Simulation summary

KNaMn2F6 in Cm / r2SCAN+U / net moment: 0.00 μB/atom
CoPt6Ga in P4/mmm / r2SCAN / net moment: 0.00 μB/atom
Nb3WTe6Se2 in Imm2 / r2SCAN+rVV10 / net moment: 0.00 μB/atom
RbCoFe2Br8 in P1 / r2SCAN+U+rVV10 / net moment: 0.50 μB/atom
Fe7O8 in P-1 / r2SCAN+U / net moment: 0.27 μB/atom
Ca5Sn3O in I4/mcm / r2SCAN / net moment: 0.05 μB/atom
TlMnScTe3 in Cmcm / r2SCAN+rVV10 / net moment: 0.00 μB/atom
LaEu3V4O16 in C222 / r2SCAN / net moment: 0.75 μB/atom
NaNi2H3S2O10 in C2/m / r2SCAN+U / net moment: 0.22 μB/atom
NiGa2Se4 in P-3m1 / r2SCAN+rVV10 / net moment: 0.00 μB/atom
MnPd5Sn3 in P63/mcm / r2SCAN / net moment: 0.46 μB/atom
LaCuP in P-6m2 / r2SCAN / net moment: 0.21 μB/atom
Sc7Ni3 in P63mc / r2SCAN / net moment: 0.26 μB/atom
Cu3Fe4V6O24 in P-1 / r2SCAN+U / net moment: 0.00 μB/atom
TiCr2Co9 in R3m / r2SCAN / net moment: 0.43 μB/atom
NbNi14Cu in P4/mmm / r2SCAN / net moment: 0.45 μB/atom